With r2SCAN+rVV10, we obtain for C_{N} in rock salt ZrN (Fm3̄m, No. 225) (site fraction 1/16) a density of states within about 0.4 eV of the Fermi level of 0.307 states/eV per atom. Calculations on In3GaSb4 (P-43m) with DFT-PBE (remark: doubtful: the k-mesh, or the interpolation on it, may be too coarse) yield a shear modulus (Hill average) of 14.84 GPa, a Young's modulus (Hill average) of 39.42 GPa, a Poisson's ratio (Hill average) of 0.329, a Vickers hardness (empirical estimate) of 2.240 GPa, a longitudinal speed of sound in a polycrystal of 3.291 km/s and a transverse speed of sound in a polycrystal of 1.662 km/s. With PET-OMAD-S (machine-learned potential), we obtain for VNiF (R3m, No. 160) (remark: without LO-TO splitting) a top optical phonon of 541 cm-1. Calculations on the (11-20) surface of 3R-CaSi2 (R-3m) (9.5 Å film) with DFT-r2SCAN yield a work function of 3.73 eV. Calculations on a MoRuN₂(112̄0) slab (P6₃/mmc, No. 194) (slab thickness = 5.7 Å) with r2SCAN+rVV10 yield a work function of 4.42 eV. With DFT-PBEsol, we obtain for the (0001) surface of Pt2Si3 (P63/mmc) (18.0 Å film) a mean distance to the nearest neighbour of 2.437 Å, a distance between the film's outermost nuclei of 15.98 Å and a shortest distance between two atoms of 2.345 Å. Calculations on a neutral Si vacancy (site 3 of 11) in GeSi11 (Cm) (36-atom cell) with DFT-PBEsol yield a mean outward shift of the defect site's first shell of neighbours of -0.240 Å and a largest shift of a host atom of 0.302 Å. Calculations on neutral Cu_{Li} (site 2 of 2) in Li₂CuMoWO₈ (P1, No. 1) (26-atom simulation cell, with respect to the elemental phases) with DFT-r2SCAN yield a defect formation energy of 3.25 eV. Calculations on neutral V_{Se} (site 1 of 4) in ordered W₀.₇₅Mo₀.₂₅SSe (Pm, No. 6) (24-atom simulation cell, with respect to the elemental phases) with PET-OMat-S+D3(BJ) (machine-learned potential) yield a defect formation energy of 3.08 eV. With DFT-PBE, we obtain for TiAl₄ (C2/m, No. 12) a density of states within about 0.4 eV of the Fermi level of 0.600 states/eV per atom. Calculations on AlInGa2O6 (R3) with SevenNet-0+D3(BJ) (machine-learned potential) yield a bulk modulus of 193 GPa. Calculations on RhCuAl₄ (I422, No. 97) with DFT-PBEsol yield a volume of 14.9 Å³/atom.